Relaxed structures from a DFT study of Ti(OiPr)4 adsorbed on bare Pd(111)

They can include metastable forms and reference structures, such as a clean host or a free molecule. Learned potentials proposed many of the starting structures, and made any amorphous part.

A slab (C12H28O4Pd100Ti), relaxed in r2SCAN+rVV10 with the first 50 atoms held:
145
Lattice="13.7546 0 0 -6.8773 11.9119 0 0 0 31" pbc="T T F"
Pd 0 1.589 5
Pd 2.751 1.589 5
Pd 5.502 1.589 5
Pd 8.253 1.589 5
Pd 11.004 1.589 5
Pd -1.375 3.971 5
Pd 1.376 3.971 5
Pd 4.127 3.971 5
Pd 6.878 3.971 5
Pd 9.629 3.971 5
Pd -2.751 6.354 5
Pd 0 6.354 5
Pd 2.751 6.354 5
Pd 5.502 6.354 5
Pd 8.253 6.354 5
Pd -4.126 8.736 5
Pd -1.375 8.736 5
Pd 1.376 8.736 5
Pd 4.127 8.736 5
Pd 6.878 8.736 5
Pd -5.502 11.118 5
Pd -2.751 11.118 5
Pd 0 11.118 5
Pd 2.751 11.118 5
Pd 5.502 11.118 5
Pd 1.376 0.795 7.246
Pd 4.127 0.795 7.246
Pd 6.878 0.795 7.246
Pd 9.629 0.795 7.246
Pd 12.38 0.795 7.246
Pd 0 3.177 7.246
Pd 2.751 3.177 7.246
Pd 5.502 3.177 7.246
Pd 8.253 3.177 7.246
Pd 11.004 3.177 7.246
Pd -1.375 5.559 7.246
Pd 1.376 5.559 7.246
Pd 4.127 5.559 7.246
Pd 6.878 5.559 7.246
Pd 9.629 5.559 7.246
Pd -2.751 7.942 7.246
Pd 0 7.942 7.246
Pd 2.751 7.942 7.246
Pd 5.502 7.942 7.246
Pd 8.253 7.942 7.246
Pd -4.126 10.324 7.246
Pd -1.375 10.324 7.246
Pd 1.376 10.324 7.246
Pd 4.127 10.324 7.246
Pd 6.878 10.324 7.246
Pd 0.027 -0.001 9.532
Pd -1.347 2.364 9.483
Pd 1.386 2.363 9.526
Pd 4.132 2.366 9.476
Pd 6.896 2.379 9.471
Pd 9.647 2.374 9.472
Pd -2.735 4.751 9.47
Pd 0.017 4.756 9.472
Pd 2.766 4.756 9.473
Pd 5.524 4.757 9.469
Pd 8.27 4.756 9.476
Pd -4.113 7.132 9.464
Pd -1.36 7.136 9.476
Pd 1.395 7.138 9.479
Pd 4.147 7.135 9.479
Pd 6.897 7.139 9.474
Pd -5.489 9.537 9.479
Pd -2.729 9.519 9.465
Pd 0.021 9.52 9.479
Pd 2.77 9.518 9.478
Pd 5.517 9.522 9.475
Pd -4.115 11.908 9.514
Pd -1.353 11.901 9.469
Pd 1.394 11.906 9.476
Pd 4.144 11.9 9.471
Pd 5.571 1.566 11.718
Pd 8.285 1.567 11.736
Pd 11.004 1.562 11.719
Pd -1.355 3.977 11.715
Pd 1.412 3.987 11.735
Pd 4.186 3.976 11.706
Pd 6.92 3.951 11.743
Pd 9.651 3.954 11.736
Pd -2.717 6.333 11.731
Pd 0.04 6.346 11.74
Pd 2.79 6.343 11.744
Pd 5.542 6.334 11.742
Pd 8.285 6.324 11.742
Pd -4.075 8.681 11.692
Pd -1.324 8.708 11.736
Pd 1.416 8.714 11.746
Pd 4.155 8.705 11.744
Pd 6.899 8.693 11.726
Pd -2.672 11.084 11.719
Pd 0.051 11.091 11.742
Pd 2.777 11.086 11.736
Pd 5.506 11.074 11.737
Pd -0.003 1.586 11.84
Pd 2.813 1.581 11.79
Pd -5.472 11.07 11.806
H -4.364 9.04 13.713
H 4.341 3.249 13.801
H -1.931 3.722 13.777
H 10.921 1.361 13.938
O 2.987 1.74 14.012
O -5.289 10.836 14.025
O -0.13 1.619 14.099
H -2.645 10.738 14.245
Ti 1.478 0.747 14.395
H 2.165 4.226 14.387
C 3.748 2.795 14.623
C -4.531 9.744 14.562
C -1.383 3.598 14.733
H -0.453 4.167 14.684
C 11.388 1.279 14.937
C -1.121 2.133 15.005
H 11.62 0.226 15.111
H 5.354 1.46 15.12
C -3.18 10.218 15.053
C 2.816 3.847 15.184
H 7.421 8.756 15.18
H -2.568 9.367 15.36
H -2.019 4.023 15.513
C 4.707 2.184 15.621
H 3.389 4.69 15.576
C 8.396 9.015 15.597
H 10.65 1.611 15.67
H 8.902 8.092 15.89
H -3.287 10.902 15.901
H -0.671 2.043 16.002
H 2.2 3.433 15.987
H 5.334 2.959 16.065
O 1.449 0.736 16.176
H 4.157 1.675 16.416
H -5.5 9.631 16.487
H 6.578 10.951 17.142
C 1.33 0.406 17.545
H 12.944 0.631 17.719
H -4.798 11.541 17.755
C 6.821 11.762 17.829
H 2.636 2.013 18.18
H 0.913 2.423 18.174
C 1.636 1.632 18.388
H 6.771 11.379 18.85
H 1.572 1.385 19.449

A slab (C12H28O4Pd100Ti), relaxed in r2SCAN+rVV10 with the first 50 atoms held:
145
Lattice="13.7546 0 0 -6.8773 11.9119 0 0 0 31" pbc="T T F"
Pd 0 1.589 5
Pd 2.751 1.589 5
Pd 5.502 1.589 5
Pd 8.253 1.589 5
Pd 11.004 1.589 5
Pd -1.375 3.971 5
Pd 1.376 3.971 5
Pd 4.127 3.971 5
Pd 6.878 3.971 5
Pd 9.629 3.971 5
Pd -2.751 6.354 5
Pd 0 6.354 5
Pd 2.751 6.354 5
Pd 5.502 6.354 5
Pd 8.253 6.354 5
Pd -4.126 8.736 5
Pd -1.375 8.736 5
Pd 1.376 8.736 5
Pd 4.127 8.736 5
Pd 6.878 8.736 5
Pd -5.502 11.118 5
Pd -2.751 11.118 5
Pd 0 11.118 5
Pd 2.751 11.118 5
Pd 5.502 11.118 5
Pd 1.376 0.795 7.246
Pd 4.127 0.795 7.246
Pd 6.878 0.795 7.246
Pd 9.629 0.795 7.246
Pd 12.38 0.795 7.246
Pd 0 3.177 7.246
Pd 2.751 3.177 7.246
Pd 5.502 3.177 7.246
Pd 8.253 3.177 7.246
Pd 11.004 3.177 7.246
Pd -1.375 5.559 7.246
Pd 1.376 5.559 7.246
Pd 4.127 5.559 7.246
Pd 6.878 5.559 7.246
Pd 9.629 5.559 7.246
Pd -2.751 7.942 7.246
Pd 0 7.942 7.246
Pd 2.751 7.942 7.246
Pd 5.502 7.942 7.246
Pd 8.253 7.942 7.246
Pd -4.126 10.324 7.246
Pd -1.375 10.324 7.246
Pd 1.376 10.324 7.246
Pd 4.127 10.324 7.246
Pd 6.878 10.324 7.246
Pd -1.357 2.371 9.47
Pd 1.394 2.373 9.478
Pd 4.143 2.373 9.476
Pd 6.892 2.376 9.471
Pd 9.643 2.39 9.481
Pd -2.746 4.755 9.527
Pd 0.017 4.752 9.469
Pd 2.767 4.758 9.477
Pd 5.52 4.752 9.47
Pd 8.282 4.764 9.542
Pd -4.114 7.126 9.529
Pd -1.374 7.13 9.473
Pd 1.395 7.142 9.465
Pd 4.146 7.138 9.471
Pd 6.908 7.128 9.483
Pd -5.484 9.521 9.47
Pd -2.739 9.522 9.47
Pd 0.019 9.519 9.468
Pd 2.769 9.521 9.473
Pd 5.517 9.517 9.468
Pd -6.862 11.901 9.475
Pd -4.109 11.904 9.477
Pd -1.356 11.9 9.476
Pd 1.394 11.905 9.469
Pd 4.139 11.904 9.467
Pd 8.269 1.54 11.715
Pd 11.056 1.541 11.716
Pd 0.051 1.56 11.737
Pd 2.788 1.567 11.746
Pd 5.522 1.56 11.738
Pd -1.305 3.927 11.729
Pd 1.423 3.942 11.742
Pd 4.149 3.942 11.738
Pd 6.88 3.93 11.736
Pd 0.07 6.332 11.701
Pd 2.783 6.333 11.735
Pd 5.506 6.329 11.715
Pd -1.331 8.745 11.707
Pd 1.415 8.718 11.737
Pd 4.15 8.719 11.735
Pd 6.899 8.742 11.712
Pd -4.09 8.752 11.733
Pd -5.464 11.111 11.735
Pd -2.716 11.11 11.742
Pd 0.034 11.093 11.735
Pd 2.785 11.086 11.734
Pd 5.536 11.097 11.727
Pd 9.661 3.909 11.842
Pd -2.695 6.346 11.796
Pd 8.255 6.349 11.853
H -0.408 6.733 13.743
H 10.788 1.212 13.843
H 6.501 8.712 13.826
H 8.264 1.359 13.864
H 5.432 6.417 13.866
O -2.4 6.382 14.005
O 9.671 3.721 14.103
O 8.182 6.53 14.099
H -1.561 8.863 14.19
Ti 9.742 5.551 14.375
C -1.149 6.786 14.573
C 10.828 1.724 14.825
C 8.305 1.868 14.847
C 6.986 8.509 14.802
H 7.94 9.04 14.828
H 11.752 2.302 14.873
H 7.453 2.546 14.913
H 6.085 5.155 14.934
C 5.899 6.227 14.852
C 9.614 2.609 15.007
C 7.178 7.022 14.997
C -1.249 8.224 15.028
H -0.675 4.798 15.235
H -0.279 8.582 15.379
H 10.853 0.943 15.587
H 8.207 1.092 15.61
C -0.717 5.81 15.645
H 5.172 6.525 15.612
H 6.325 8.916 15.57
H -1.983 8.326 15.831
H 9.649 3.056 16.008
H 0.28 6.074 16.003
H 7.579 6.854 16.004
O 9.703 5.542 16.161
H -1.411 5.825 16.486
H -4.418 7.908 17.245
C 9.431 5.765 17.53
H 8.348 5.641 17.672
H -2.852 7.314 17.822
C -3.933 7.186 17.905
H 9.829 3.721 18.122
H -2.523 4.798 18.226
C 10.153 4.73 18.378
H -4.228 7.401 18.933
H 9.941 4.901 19.435

A slab (C12H28O4Pd100Ti), relaxed in r2SCAN+rVV10 with the first 50 atoms held:
145
Lattice="13.7546 0 0 -6.8773 11.9119 0 0 0 31" pbc="T T F"
Pd 0 1.589 5
Pd 2.751 1.589 5
Pd 5.502 1.589 5
Pd 8.253 1.589 5
Pd 11.004 1.589 5
Pd -1.375 3.971 5
Pd 1.376 3.971 5
Pd 4.127 3.971 5
Pd 6.878 3.971 5
Pd 9.629 3.971 5
Pd -2.751 6.354 5
Pd 0 6.354 5
Pd 2.751 6.354 5
Pd 5.502 6.354 5
Pd 8.253 6.354 5
Pd -4.126 8.736 5
Pd -1.375 8.736 5
Pd 1.376 8.736 5
Pd 4.127 8.736 5
Pd 6.878 8.736 5
Pd -5.502 11.118 5
Pd -2.751 11.118 5
Pd 0 11.118 5
Pd 2.751 11.118 5
Pd 5.502 11.118 5
Pd 1.376 0.795 7.246
Pd 4.127 0.795 7.246
Pd 6.878 0.795 7.246
Pd 9.629 0.795 7.246
Pd 12.38 0.795 7.246
Pd 0 3.177 7.246
Pd 2.751 3.177 7.246
Pd 5.502 3.177 7.246
Pd 8.253 3.177 7.246
Pd 11.004 3.177 7.246
Pd -1.375 5.559 7.246
Pd 1.376 5.559 7.246
Pd 4.127 5.559 7.246
Pd 6.878 5.559 7.246
Pd 9.629 5.559 7.246
Pd -2.751 7.942 7.246
Pd 0 7.942 7.246
Pd 2.751 7.942 7.246
Pd 5.502 7.942 7.246
Pd 8.253 7.942 7.246
Pd -4.126 10.324 7.246
Pd -1.375 10.324 7.246
Pd 1.376 10.324 7.246
Pd 4.127 10.324 7.246
Pd 6.878 10.324 7.246
Pd -1.358 2.382 9.493
Pd 1.396 2.369 9.47
Pd 4.147 2.373 9.477
Pd 6.896 2.366 9.467
Pd 9.649 2.386 9.494
Pd 0.006 4.747 9.493
Pd 2.765 4.758 9.47
Pd 5.517 4.762 9.464
Pd 8.285 4.752 9.479
Pd -4.095 7.13 9.485
Pd -1.365 7.13 9.484
Pd 1.391 7.136 9.474
Pd 4.143 7.141 9.476
Pd 6.897 7.136 9.473
Pd -5.489 9.515 9.471
Pd -2.734 9.522 9.47
Pd 0.025 9.518 9.47
Pd 2.773 9.518 9.479
Pd 5.518 9.516 9.477
Pd -6.863 11.9 9.469
Pd -4.11 11.899 9.477
Pd -1.355 11.898 9.479
Pd 1.4 11.899 9.473
Pd 4.144 11.904 9.474
Pd -2.725 4.75 9.556
Pd 0.058 1.527 11.72
Pd 8.282 1.533 11.729
Pd 11.043 1.53 11.73
Pd 2.805 1.555 11.736
Pd 5.539 1.555 11.74
Pd 1.454 3.947 11.716
Pd 4.171 3.949 11.733
Pd 6.88 3.944 11.689
Pd 0.066 6.345 11.726
Pd 2.802 6.341 11.738
Pd 5.531 6.339 11.739
Pd 8.267 6.355 11.715
Pd -4.106 8.74 11.723
Pd -1.321 8.745 11.712
Pd 1.425 8.717 11.743
Pd 4.166 8.713 11.747
Pd 6.907 8.718 11.744
Pd -5.46 11.087 11.736
Pd -2.711 11.099 11.742
Pd 0.045 11.094 11.742
Pd 2.791 11.082 11.743
Pd 5.539 11.078 11.736
Pd -1.296 3.919 11.838
Pd 9.645 3.927 11.812
Pd -2.711 6.362 11.797
H 7.319 3.871 13.691
H 1.544 3.448 13.785
H -2.096 8.519 13.84
H 0.062 1.414 13.926
O 9.336 3.933 14.023
O -2.694 6.578 14.014
O -1.209 3.825 14.086
H 7.938 6.172 14.326
Ti 10.97 4.765 14.365
H -0.139 7.141 14.398
C 8.008 4.033 14.554
C -2.179 7.762 14.647
C 1.131 3.843 14.735
H 1.106 4.933 14.683
C -0.283 1.758 14.92
C -0.244 3.268 14.993
H 12.46 1.379 15.073
H 8.027 1.95 15.071
C 7.747 5.419 15.102
C -0.797 7.491 15.202
H -4.148 8.44 15.172
H 6.703 5.515 15.405
C 7.768 2.905 15.533
H 1.824 3.539 15.523
H -0.366 8.407 15.611
H 0.385 1.318 15.664
C -3.191 8.247 15.662
H 6.713 2.879 15.812
H -0.572 3.593 15.988
H 8.387 5.63 15.964
H -0.837 6.735 15.992
O 10.982 4.722 16.149
H -2.845 9.174 16.124
H 8.364 3.039 16.439
H -3.338 7.496 16.442
H 10.416 2.292 16.943
C 10.725 4.363 17.491
H 12.021 2.636 17.603
C 10.959 2.873 17.689
H 9.667 4.589 17.689
H -1.106 5.005 18.215
H -2.346 6.269 18.253
C -2.162 5.206 18.41
H 10.62 2.567 18.681
H -2.372 4.967 19.453

A slab (C12H28O4Pd100Ti), relaxed in r2SCAN+rVV10 with the first 50 atoms held:
145
Lattice="13.7546 0 0 -6.8773 11.9119 0 0 0 31" pbc="T T F"
Pd 0 1.589 5
Pd 2.751 1.589 5
Pd 5.502 1.589 5
Pd 8.253 1.589 5
Pd 11.004 1.589 5
Pd -1.375 3.971 5
Pd 1.376 3.971 5
Pd 4.127 3.971 5
Pd 6.878 3.971 5
Pd 9.629 3.971 5
Pd -2.751 6.354 5
Pd 0 6.354 5
Pd 2.751 6.354 5
Pd 5.502 6.354 5
Pd 8.253 6.354 5
Pd -4.126 8.736 5
Pd -1.375 8.736 5
Pd 1.376 8.736 5
Pd 4.127 8.736 5
Pd 6.878 8.736 5
Pd -5.502 11.118 5
Pd -2.751 11.118 5
Pd 0 11.118 5
Pd 2.751 11.118 5
Pd 5.502 11.118 5
Pd 1.376 0.795 7.246
Pd 4.127 0.795 7.246
Pd 6.878 0.795 7.246
Pd 9.629 0.795 7.246
Pd 12.38 0.795 7.246
Pd 0 3.177 7.246
Pd 2.751 3.177 7.246
Pd 5.502 3.177 7.246
Pd 8.253 3.177 7.246
Pd 11.004 3.177 7.246
Pd -1.375 5.559 7.246
Pd 1.376 5.559 7.246
Pd 4.127 5.559 7.246
Pd 6.878 5.559 7.246
Pd 9.629 5.559 7.246
Pd -2.751 7.942 7.246
Pd 0 7.942 7.246
Pd 2.751 7.942 7.246
Pd 5.502 7.942 7.246
Pd 8.253 7.942 7.246
Pd -4.126 10.324 7.246
Pd -1.375 10.324 7.246
Pd 1.376 10.324 7.246
Pd 4.127 10.324 7.246
Pd 6.878 10.324 7.246
Pd -1.355 2.387 9.493
Pd 1.396 2.368 9.471
Pd 4.143 2.374 9.48
Pd 6.89 2.373 9.471
Pd 9.649 2.38 9.481
Pd 8.281 4.748 9.49
Pd -2.733 4.756 9.534
Pd 0.011 4.753 9.481
Pd 2.772 4.761 9.468
Pd 5.521 4.76 9.474
Pd -4.103 7.131 9.482
Pd -1.37 7.131 9.491
Pd 1.393 7.137 9.472
Pd 4.146 7.142 9.478
Pd 6.895 7.138 9.474
Pd -5.491 9.519 9.47
Pd -2.731 9.523 9.472
Pd 0.021 9.515 9.474
Pd 2.771 9.517 9.479
Pd 5.516 9.52 9.479
Pd -6.864 11.901 9.474
Pd -4.11 11.9 9.479
Pd -1.355 11.902 9.48
Pd 1.397 11.896 9.468
Pd 4.145 11.904 9.473
Pd 0.056 1.539 11.732
Pd 8.269 1.537 11.703
Pd 11.049 1.533 11.724
Pd 2.797 1.558 11.744
Pd 5.532 1.565 11.744
Pd 1.452 3.942 11.706
Pd 4.169 3.95 11.741
Pd 6.883 3.952 11.73
Pd 2.801 6.338 11.737
Pd 5.531 6.337 11.744
Pd 8.257 6.344 11.722
Pd 0.064 6.354 11.72
Pd -4.108 8.744 11.706
Pd -1.32 8.74 11.731
Pd 1.426 8.72 11.744
Pd 4.165 8.714 11.747
Pd 6.903 8.719 11.743
Pd -5.466 11.097 11.742
Pd -2.711 11.105 11.741
Pd 0.039 11.093 11.741
Pd 2.791 11.084 11.74
Pd 5.541 11.085 11.743
Pd -1.309 3.932 11.794
Pd 9.639 3.937 11.79
Pd -2.712 6.361 11.803
H 8.252 2.167 13.778
H 0.919 3.801 13.781
H -3.907 8.298 13.768
O 9.563 3.711 14.012
O -1.092 4.043 14.034
O -2.939 6.534 14.093
H 10.481 1.233 14.215
H 0.439 6.195 14.191
H -1.511 8.733 14.202
Ti -2.738 4.753 14.496
C 8.866 2.6 14.598
C 0.227 4.091 14.603
C -3.398 7.784 14.616
C 0.558 5.502 15.037
C -2.211 8.617 15.041
C 9.855 1.552 15.06
H 7.226 3.836 15.217
H 0.08 2.066 15.3
H 8.527 6.91 15.333
H -2.536 9.614 15.346
H 9.33 0.67 15.434
H 1.596 5.565 15.371
C 0.333 3.051 15.696
C 7.921 3.12 15.66
C 9.325 7.559 15.7
H 10.503 1.941 15.849
H -0.097 5.824 15.851
H -1.679 8.143 15.871
H -4.872 8.514 15.99
H 7.345 2.297 16.087
H 1.353 3.019 16.084
O 11.005 4.681 16.27
H -0.349 3.29 16.515
H 8.475 3.615 16.46
H -3.975 7.105 16.584
C 10.843 4.801 17.672
H -1.842 6.68 17.73
H 9.859 5.259 17.842
H 10.066 2.796 17.937
H 11.82 2.932 18.135
H -0.848 5.26 18.1
C -1.833 5.712 18.233
C 10.866 3.428 18.322
H -1.997 5.875 19.299
H 10.736 3.528 19.401

The free adsorbate (C12H28O4Ti), relaxed in r2SCAN+rVV10:
45
C12H28O4Ti
Ti -0.108 0.077 -0.612
C -0.324 -1.983 2.271
C -0.403 -0.469 2.377
C 0.413 0.074 3.537
O 0.066 0.119 1.179
H -0.9 -2.334 1.413
H 0.716 -2.293 2.145
H -0.719 -2.456 3.173
H -1.454 -0.173 2.508
H 1.461 -0.209 3.419
H 0.351 1.162 3.571
H 0.048 -0.326 4.485
C 2.291 -2.916 -0.913
C 2.504 -1.425 -0.708
C 3.768 -0.924 -1.385
O 1.395 -0.719 -1.228
H 1.369 -3.24 -0.428
H 2.213 -3.137 -1.98
H 3.123 -3.488 -0.498
H 2.57 -1.217 0.371
H 3.886 0.148 -1.226
H 4.648 -1.435 -0.99
H 3.711 -1.109 -2.46
C 1.781 3.029 -1.103
C 0.262 3.072 -1.144
C -0.331 3.757 0.076
O -0.255 1.761 -1.244
H 2.197 4.038 -1.096
H 2.114 2.512 -0.199
H 2.17 2.494 -1.969
H -0.056 3.607 -2.049
H -0.037 3.219 0.98
H -1.42 3.765 0.016
H 0.021 4.788 0.151
C -3.484 0.516 -1.341
C -2.943 -0.904 -1.318
C -3.658 -1.775 -0.297
O -1.561 -0.908 -1.027
H -4.541 0.521 -1.615
H -2.933 1.127 -2.056
H -3.381 0.972 -0.353
H -3.064 -1.35 -2.314
H -4.723 -1.845 -0.527
H -3.235 -2.78 -0.291
H -3.546 -1.345 0.701

A slab (C12H28O4Pd100Ti), relaxed in rev-vdW-DF2 with the first 50 atoms held:
145
Lattice="13.844 0 0 -6.922 11.9893 0 0 0 31.2015" pbc="T T F"
Pd 0 1.599 5.032
Pd 2.769 1.599 5.032
Pd 5.538 1.599 5.032
Pd 8.307 1.599 5.032
Pd 11.076 1.599 5.032
Pd -1.384 3.997 5.032
Pd 1.385 3.997 5.032
Pd 4.154 3.997 5.032
Pd 6.923 3.997 5.032
Pd 9.692 3.997 5.032
Pd -2.769 6.395 5.032
Pd 0 6.395 5.032
Pd 2.769 6.395 5.032
Pd 5.538 6.395 5.032
Pd 8.307 6.395 5.032
Pd -4.153 8.793 5.032
Pd -1.384 8.793 5.032
Pd 1.385 8.793 5.032
Pd 4.154 8.793 5.032
Pd 6.923 8.793 5.032
Pd -5.538 11.19 5.032
Pd -2.769 11.19 5.032
Pd 0 11.19 5.032
Pd 2.769 11.19 5.032
Pd 5.538 11.19 5.032
Pd 1.385 0.8 7.293
Pd 4.154 0.8 7.293
Pd 6.923 0.8 7.293
Pd 9.692 0.8 7.293
Pd 12.46 0.8 7.293
Pd 0 3.198 7.293
Pd 2.769 3.198 7.293
Pd 5.538 3.198 7.293
Pd 8.307 3.198 7.293
Pd 11.075 3.198 7.293
Pd -1.384 5.595 7.293
Pd 1.385 5.595 7.293
Pd 4.154 5.595 7.293
Pd 6.923 5.595 7.293
Pd 9.692 5.595 7.293
Pd -2.769 7.994 7.293
Pd 0 7.994 7.293
Pd 2.769 7.994 7.293
Pd 5.538 7.994 7.293
Pd 8.307 7.994 7.293
Pd -4.153 10.391 7.293
Pd -1.384 10.391 7.293
Pd 1.385 10.391 7.293
Pd 4.154 10.391 7.293
Pd 6.923 10.391 7.293
Pd 1.403 2.387 9.529
Pd 4.17 2.391 9.537
Pd 6.938 2.385 9.528
Pd 2.781 4.791 9.53
Pd 5.551 4.795 9.525
Pd 8.337 4.784 9.54
Pd -4.122 7.178 9.546
Pd -1.376 7.179 9.544
Pd 1.397 7.185 9.533
Pd 4.167 7.189 9.536
Pd 6.939 7.185 9.532
Pd -5.528 9.58 9.53
Pd -2.755 9.587 9.528
Pd 0.022 9.583 9.53
Pd 2.788 9.583 9.54
Pd 5.55 9.581 9.537
Pd -6.911 11.98 9.529
Pd -4.139 11.979 9.536
Pd -1.367 11.979 9.539
Pd 1.406 11.98 9.533
Pd 4.168 11.985 9.534
Pd -1.37 2.402 9.555
Pd 9.709 2.406 9.557
Pd -2.745 4.784 9.62
Pd 0.002 4.779 9.554
Pd 0.05 1.547 11.787
Pd 2.815 1.572 11.806
Pd 5.569 1.573 11.809
Pd 8.331 1.554 11.798
Pd 11.107 1.55 11.799
Pd 1.452 3.976 11.786
Pd 4.191 3.98 11.805
Pd 6.923 3.975 11.762
Pd 0.058 6.388 11.792
Pd 2.811 6.385 11.808
Pd 5.561 6.384 11.807
Pd 8.317 6.401 11.781
Pd -4.139 8.801 11.789
Pd -1.337 8.807 11.777
Pd 1.426 8.778 11.812
Pd 4.186 8.775 11.816
Pd 6.945 8.779 11.813
Pd -5.503 11.166 11.806
Pd -2.736 11.177 11.81
Pd 0.038 11.173 11.811
Pd 2.802 11.162 11.813
Pd 5.568 11.158 11.805
Pd -1.314 3.953 11.926
Pd 9.704 3.964 11.895
Pd -2.733 6.408 11.882
H 7.379 3.951 13.8
H 1.502 3.59 13.921
H -2.022 8.573 13.902
H 0.062 1.449 14.012
O 9.403 4.025 14.14
O -2.659 6.641 14.139
O -1.244 3.85 14.222
Ti 11.047 4.832 14.519
H 7.969 6.248 14.499
C 8.068 4.095 14.676
H -0.111 7.215 14.662
C -2.171 7.856 14.747
C 1.093 3.889 14.915
C -0.296 1.766 15.018
H 1.059 4.986 14.962
H 8.097 1.984 15.127
C -0.279 3.278 15.132
H -4.173 8.585 15.098
H 12.533 1.365 15.157
C 7.787 5.468 15.26
C -0.825 7.609 15.406
C 7.841 2.932 15.625
H 6.732 5.541 15.566
H 1.801 3.519 15.673
C -3.244 8.416 15.663
H 0.377 1.312 15.761
H -0.417 8.553 15.797
H 6.78 2.892 15.916
H -0.63 3.568 16.139
H 8.423 5.67 16.137
H -2.916 9.377 16.085
H -0.917 6.891 16.236
O 11.042 4.789 16.308
H 8.449 3.036 16.535
H -3.453 7.719 16.49
H 10.531 2.38 17.241
C 10.757 4.501 17.669
H 9.677 4.696 17.822
H 12.119 2.826 17.92
C 11.039 3.031 17.966
H -2.513 6.488 18.346
H -1.206 5.274 18.415
C -2.284 5.436 18.566
H 10.683 2.774 18.974
H -2.52 5.243 19.622

A slab (C12H28O4Pd100Ti), relaxed in vdW-DF2 with the first 50 atoms held:
145
Lattice="14.4602 0 0 -7.2301 12.5229 0 0 0 32.5903" pbc="T T F"
Pd 0 1.671 5.256
Pd 2.892 1.671 5.256
Pd 5.784 1.671 5.256
Pd 8.676 1.671 5.256
Pd 11.569 1.671 5.256
Pd -1.445 4.175 5.256
Pd 1.447 4.175 5.256
Pd 4.339 4.175 5.256
Pd 7.231 4.175 5.256
Pd 10.123 4.175 5.256
Pd -2.892 6.68 5.256
Pd 0 6.68 5.256
Pd 2.892 6.68 5.256
Pd 5.784 6.68 5.256
Pd 8.676 6.68 5.256
Pd -4.338 9.184 5.256
Pd -1.445 9.184 5.256
Pd 1.447 9.184 5.256
Pd 4.339 9.184 5.256
Pd 7.231 9.184 5.256
Pd -5.784 11.688 5.256
Pd -2.892 11.688 5.256
Pd 0 11.688 5.256
Pd 2.892 11.688 5.256
Pd 5.784 11.688 5.256
Pd 1.447 0.836 7.618
Pd 4.339 0.836 7.618
Pd 7.231 0.836 7.618
Pd 10.123 0.836 7.618
Pd 13.015 0.836 7.618
Pd 0 3.34 7.618
Pd 2.892 3.34 7.618
Pd 5.784 3.34 7.618
Pd 8.676 3.34 7.618
Pd 11.569 3.34 7.618
Pd -1.445 5.844 7.618
Pd 1.447 5.844 7.618
Pd 4.339 5.844 7.618
Pd 7.231 5.844 7.618
Pd 10.123 5.844 7.618
Pd -2.892 8.349 7.618
Pd 0 8.349 7.618
Pd 2.892 8.349 7.618
Pd 5.784 8.349 7.618
Pd 8.676 8.349 7.618
Pd -4.338 10.854 7.618
Pd -1.445 10.854 7.618
Pd 1.447 10.854 7.618
Pd 4.339 10.854 7.618
Pd 7.231 10.854 7.618
Pd 1.467 2.491 9.95
Pd 7.247 2.489 9.95
Pd 5.799 5.005 9.95
Pd -7.217 12.508 9.95
Pd -1.431 2.504 9.966
Pd 4.357 2.496 9.961
Pd 10.141 2.511 9.975
Pd -2.869 4.999 10.012
Pd 0.006 4.99 9.967
Pd 2.908 5.002 9.954
Pd 8.707 4.996 9.96
Pd -4.305 7.497 9.967
Pd -1.435 7.497 9.962
Pd 1.463 7.503 9.954
Pd 4.354 7.506 9.96
Pd 7.249 7.502 9.954
Pd -5.771 10.004 9.954
Pd -2.876 10.012 9.951
Pd 0.026 10.008 9.95
Pd 2.913 10.008 9.961
Pd 5.799 10.005 9.959
Pd -4.322 12.511 9.96
Pd -1.426 12.51 9.961
Pd 1.469 12.512 9.955
Pd 4.355 12.516 9.955
Pd 0.054 1.616 12.304
Pd 2.943 1.638 12.333
Pd 5.823 1.639 12.338
Pd 8.709 1.621 12.323
Pd 11.607 1.617 12.323
Pd 1.513 4.144 12.312
Pd 4.38 4.15 12.336
Pd 7.242 4.145 12.289
Pd 0.067 6.66 12.313
Pd 2.941 6.659 12.338
Pd 5.817 6.658 12.336
Pd 8.695 6.677 12.305
Pd -4.314 9.181 12.317
Pd -1.39 9.189 12.296
Pd 1.495 9.161 12.338
Pd 4.378 9.157 12.342
Pd 7.261 9.162 12.34
Pd 5.822 11.649 12.331
Pd -5.743 11.659 12.335
Pd -2.853 11.669 12.338
Pd 0.045 11.665 12.338
Pd 2.932 11.653 12.34
Pd -1.373 4.124 12.403
Pd 10.157 4.135 12.39
Pd -2.844 6.675 12.388
H 7.957 4.032 14.543
H -1.929 8.7 14.575
H -0.168 1.604 14.736
H 1.255 3.82 14.722
O 9.953 4.351 14.913
O -2.662 6.816 14.935
O -1.443 3.996 15.159
C 8.587 4.21 15.429
H 8.223 6.348 15.391
C -2.166 8.09 15.462
Ti -2.907 5.071 15.561
H -0.125 7.383 15.625
H -4.165 8.911 15.606
C -0.47 1.837 15.766
H 8.861 2.092 15.79
C 0.936 3.981 15.76
H 12.985 1.439 15.922
H 0.911 5.057 15.947
C -0.437 3.349 16.007
C 8.124 5.513 16.09
C -3.286 8.783 16.243
C 8.51 2.974 16.33
C -0.872 7.874 16.254
H 0.222 1.329 16.443
H 1.685 3.527 16.416
H 7.071 5.433 16.374
H 7.474 2.8 16.637
H -0.465 8.838 16.572
H -2.957 9.771 16.576
H -0.733 3.549 17.044
H 8.709 5.734 16.988
H -1.05 7.262 17.142
H -3.57 8.195 17.121
H 9.121 3.104 17.228
O 11.455 5.103 17.361
H 11.217 2.763 18.601
C 11.128 4.932 18.758
H 10.034 4.968 18.832
H -1.747 3.51 19.192
C 11.623 3.557 19.231
H -3.106 7.05 19.201
H -1.641 6.089 19.478
C -2.731 6.092 19.563
H 11.305 3.379 20.261
H -2.997 5.992 20.618
